crystal & symmetry & theory & net spin moment [μ_B/atom] \\
\hline
rhombohedral InSiTe₃ & R3̄ & HSE & 0.0 \\